Calculated properties

rev-vdW-DF2 predicts that the reaction Ni(tmeda)Cl2* → Ni(tmeda)Cl* + Cl* on Al/Ni-terminated NiAl(110) precovered with 7.3 CH3 per nm² (1.64 nm² cell, tmeda: tetramethylethylenediamine) (remark: this method missed its lab check on clean surfaces' barriers; any barrier to entering the layer is left out; only an estimate, as no saddle converged) has a transition-state energy relative to the gas-phase reactant of -0.51 eV.

r2SCAN+rVV10 predicts that EtSH adsorbed on AlN(10-10), with one NH2 on each top Al and one H on each top N (intact molecule, surface coverage 1.08 nm^-2) has a Bader net charge on the adsorbed molecule or its fragments of -0.03 e and a VL shift upon adsorption of 0.09 eV.

rev-vdW-DF2 gives the band of the bend of CH bonded to two C and Ru (mixed with the C-C stretch of CH bonded to two C and Ru; the highest in wavenumber of 6 such; 2 modes per cell) at the reacting site after the step RuCp2 → Ru(C5H5)* + C5H5* on bare Ir(111) (1.0 nm² cell) (remark: such values missed their lab check in r2SCAN+rVV10; the product may have lower forms) an intensity-weighted harmonic frequency ΣI_iω_i/ΣI_i of 1403 cm⁻¹.

CCSD(T)//ωB97X-D3(BJ) predicts that the protonolysis reaction W(OH)2F4(g) + H2O(g) → W(OH)3F3(g) + HF(g) (remark: the same calculation in ωB97M-V missed its lab check on transition metals' reaction enthalpies) has an enthalpy of reaction at 298 K of 15.5 kJ/mol.